Calculated properties

Compound, Space group, Theory, Theoretical minimum direct band gap [eV]
triclinic SnFeF6, "P-1, No. 2", r2SCAN+U, 1.88